DFT results

We ran r2SCAN on AgTiZr₂ (P4/mmm) and found that its unscreened Drude plasma energy is 3.26 eV, its smallest principal value of unscreened ħω_p is 2.43 eV, its lowest plasmon excitation energy is 13.74 eV, its plasmonic quality factor −ε_1/ε_2 at 633 nm is 0.49, its solar-weighted absorptance of an optically thick sample is 36 % and its VLT (10 nm film) is 21 %.
We ran r2SCAN on Pd₆Ca₂As₂P₃ (I4/mmm) and found that its unscreened Drude plasma energy is 4.43 eV, its smallest principal value of unscreened ħω_p is 3.95 eV, its lowest plasmon excitation energy is 17.05 eV, its solar-weighted absorptance of an optically thick sample is 47 %, its VLT (10 nm film) is 36 % and its width of the photon-energy range with hyperbolic dispersion is 0.00 eV.
When ZnGa4Al4 (I4/mmm) is calculated with r2SCAN, the unscreened Drude plasma energy is 10.74 eV, the smallest principal value of unscreened ħω_p is 10.52 eV, the lowest plasmon excitation energy is 14.61 eV, the plasmonic quality factor −ε_1/ε_2 at 633 nm is 2.7, the solar-weighted absorptance of an optically thick sample is 8 % and the VLT (10 nm film) is 8 %.
When Al₄Co₃Fe (P4/mmm) is calculated with r2SCAN, the unscreened Drude plasma energy is 3.33 eV, the smallest principal value of unscreened ħω_p is 3.24 eV, the lowest plasmon excitation energy is 20.18 eV, the solar-weighted absorptance of an optically thick sample is 48 %, the VLT (10 nm film) is 27 % and the width of the photon-energy range with hyperbolic dispersion is 0.00 eV.
When Hg₂BaNa₆ (P4/mmm) is calculated with r2SCAN, the unscreened Drude plasma energy is 3.79 eV, the smallest principal value of unscreened ħω_p is 3.49 eV, the lowest plasmon excitation energy is 6.80 eV, the plasmonic quality factor −ε_1/ε_2 at 633 nm is 4.0, the solar-weighted absorptance of an optically thick sample is 16 % and the VLT (10 nm film) is 67 %.
When La₈As₃PS₄ (R3̄m) is calculated with r2SCAN+rVV10, the unscreened Drude plasma energy is 4.02 eV, the smallest principal value of unscreened ħω_p is 3.91 eV, the lowest plasmon excitation energy is 1.52 eV, the width of the transparency window above the plasmon is 0.46 eV, the solar-weighted absorptance of an optically thick sample is 56 % and the VLT (10 nm film) is 68 %.
We ran r2SCAN on GaAu₅Sc₆ (Cmmm) and found that its unscreened Drude plasma energy is 3.44 eV, its smallest principal value of unscreened ħω_p is 2.99 eV, its lowest plasmon excitation energy is 12.39 eV, its plasmonic quality factor −ε_1/ε_2 at 633 nm is 0.17, its solar-weighted absorptance of an optically thick sample is 44 % and its VLT (10 nm film) is 45 %.
We ran r2SCAN on Zn₄ZrHf₃ (P4/mmm) and found that its unscreened Drude plasma energy is 2.31 eV, its smallest principal value of unscreened ħω_p is 2.09 eV, its lowest plasmon excitation energy is 5.97 eV, its solar-weighted absorptance of an optically thick sample is 44 %, its VLT (10 nm film) is 17 % and its width of the photon-energy range with hyperbolic dispersion is 0.00 eV.